Simulation summary

## HfZr2SiC4 [P3m1], -1.5% biaxial strain in the (11-20) plane
SevenNet-l3i5+D3(BJ) (machine-learned potential) results
volume: 14.6 Å³ per atom

## Ti4GaC2P [P-6m2, No. 187]
r2SCAN results
volume: 13.1 Å³ per atom

## MoPt2Ni [P4/mmm]
r2SCAN+rVV10 results
volume: 14.1 Å³ per atom

## ordered Ge0.5Si3.5C [R3m, No. 160], at 4 GPa
SG4 results
volume: 15.4 Å³ per atom